Fm-3m Na2Se(111) on P4mm BaTiO3(100), fit 2 by r2SCAN+rVV10 → work of separation 1.00 J/m², shortest distance across 2.33 Å, interface dipole -1.19 eV